Calculated properties

We ran r²SCAN+rVV10 on lanthanum monobromide (#194) and found that its theoretical density is 6.48 g/cm3, its decomposition energy (negative if stable) is -56 meV atom⁻¹, its atomization energy per atom is 4.46 eV/atom and its N(EF) is 0.41 per eV per atom.

We ran r²SCAN+rVV10 on LiSbS₂ (#11) and found that its theoretical Kane energy parameter of the lowest vertical band-to-band transition is 1.58 eV.

We ran r²SCAN+D4 on Hg₄As₂BrCl (#51) and found that its minimum VB1–VB2 splitting over states near the VBM is 0.00 eV, its hole effective mass in the lightest direction is 0.16 m_0, its hole effective mass in the heaviest direction is 7.88 m_0, its vertical energy spacing from the valence band edge to the next band below is 0.18 eV and its average effective mass of the heavier carrier is 0.44 m_0.

When LAH (#14) is calculated with r2SCAN meta-GGA, the dominant Raman peak position (1500–3000 cm⁻¹ window) is 1668 1/cm, the Raman efficiency of the most intense line between 1500 and 3000 cm⁻¹ is 579.3 10⁻⁹ per cm and steradian, the Raman efficiency summed over all non-longitudinal modes between 1500 and 3000 cm⁻¹ is 602.3 10⁻⁹ per cm and steradian and the area of the most intense Raman band in the 1500–3000 cm⁻¹ range as a percentage of the full-spectrum area is 66 %.

We ran r2SCAN meta-GGA on LiMoO₃ (#62) (remark: the magnetic order is undecided) and found that its maximum atomic magnetic moment μ_max is 0.07 μB, its saturation magnetization is 0.00 T, its spin polarization ratio at the Fermi energy (absolute value) is 0.0 % and its E(lowest non-FM order) − E(FM) is -0.4 meV per magnetic atom.

We ran r²SCAN, of the electrons alone, at long wavelengths on LiBi2SbO6 (P21/c) and found that its refractive index n is 2.320 and its birefringence magnitude is 0.053.

We ran HSE06 hybrid DFT on BeCN2 (Cmc21) (remark: without LO-TO splitting) and found that its highest-frequency Γ mode without LO–TO splitting is 1525 1/cm.

When Rb₂Na₂BaP₂ (#166) is calculated with an independent-particle absorption spectrum (r²SCAN+rVV10, shifted to HSE06's gap), the theoretical maximum solar cell efficiency for a film 50 nm thick is 13.3 %, the Δn(589 nm) is 0.908, the real part of the complex refractive index at 589 nm is 2.91 and the theoretical blueshift of the optical absorption onset from the electronic band gap is 0.06 eV.